First-principles data

crystal, symmetry, functional, E_f [eV atom⁻¹]
ZrYKO4, P-42_1m, DFT-PBEsol, -3.1